{"compound": "CuSe", "space_group": "P63/mmc, No. 194", "system": "initialized in the NiAs-type phase", "method": "MACE-MPA-0 (machine-learned potential)", "formation energy [eV/atom]": -0.1, "experimental value": "CuSe (α, P63/mmc): formation enthalpy = -39.5 kJ/mol (298.15 K, direct synthesis calorimetry)"}